First-principles data

- α-quartz germanium dioxide in P3121, W substituting for Ge (W_Ge): G0W0 from r²SCAN + r²SCAN relaxation energies (remark: spin-orbit coupling matters here, and is left out; less sure for a partly filled d or f shell; the host's gap may be too narrow; not converged with the cell's size; not checked against measurements) (2+/+) charge transition level above the VBM 3.92 eV
- B4 zinc oxide, Mn substituting for Zn (Mn_Zn), charge +2, spin 3/2, about Cs symmetry, nucleus: O with 1 Mn at 1.82 Å and 3 Zn at 2.04 to 2.12 Å, 1.82 Å from the atom with the most spin, mean of 2 alike: DD-PBE0 on HSE06 geometries isotropic ¹⁷O hyperfine constant A_iso -12.1 MHz, uniaxial hyperfine constant b of the oxygen-17 nucleus (A∥ = a + 2b) -4.53 MHz, ¹⁷O CQ -2.07 MHz, atomic spin population (Voronoi partitioning) 0.065 electrons
- *SiCl3I → *SiCl2I + *Cl on NiSi2(111) (Si-terminated): rev-vdW-DF2 (remark: not checked against measurements) reaction energy relative to isolated adsorbed species, without coadsorbate interactions -1.12 eV
- gaseous MgH(NHMe), name: hydrido(methylamido)magnesium: ωB97M-V//ωB97X-D3(BJ) N 2p weight in the hole orbital created by vertical ionization 85 %, H 1s weight in the hole orbital created by vertical ionization 10 %, rms radius of the hole orbital for vertical ionization 1.3 Å
- gas-phase reaction La(NMe2)3 + H2O → La(NMe2)2(OH) + HNMe2: ωB97M-V//PBE0-D3(BJ) (remark: not checked against measurements) enthalpy of reaction at 298 K -75.4 kJ/mol, ΔG_rxn at 298 K and 1 bar -87 kJ/mol, ΔG_rxn at 500 K and 1 bar -96 kJ/mol, ΔG_rxn at 700 K and 1 bar -105 kJ/mol
- O interstitial in 4:1:1 (In:Ga:Zn) amorphous In-Ga-Zn oxide, site of a peroxide dumbbell at defect charge 0, one O lying 2.01 Å from Zn and 2.21 and 2.65 Å from two In, its partner 2.20 and 2.26 Å from two In: r2SCAN (remark: a learned potential made the glass; not checked against measurements, and a related check on crystals missed; one site in one model; includes a lasting rearrangement of the glass) (0/2-) charge transition level above the VBM 1.11 eV
- wurtzite CoO(0001) with 5.7 bridging OH per nm² (a model of native cobalt oxide), reaction O-H* + Hf(NMe2)4 → O-Hf(NMe2)3* + HNMe2 (Hf(NMe2)4 = tetrakis(dimethylamido)hafnium) at a full inhibitor layer of aniline (bound by aniline + OH* → C6H6N* + H2O; 3.6 per nm²), 1.40 nm² surface unit cell, gas-phase pressure of 10 Pa: transition-state theory on optB88-vdW//r²SCAN+rVV10 (remark: not checked against measurements; a product has no bond to the surface, and might desorb; a surface atom is drawn up, over an unknown barrier; this method nearly closes the oxide's gap; with estimated vibrations) log10 of net reaction events per site per second at 150 °C, disregarding competing reactions -9.2, log10 of net reaction events per site per second at 250 °C, disregarding competing reactions -8.8, log10 of net reaction events per site per second at 350 °C, disregarding competing reactions -8.6
- amorphous-phase Ga2O3, O atom (bonded to 3 Ga; 3.99 Å from the defect) at an O vacancy holding one H (charge +1; as H on metal; the missing O was bonded to 3 Ga; nearest metals Ga at 1.8 Å, Ga at 1.8 Å, Ga at 2.6 Å, Ga at 3.1 Å and Ga at 3.4 Å): HSE06 on r²SCAN geometries (remark: such values missed their lab check; a learned potential made the glass) ¹⁷O C_Q 6.18 MHz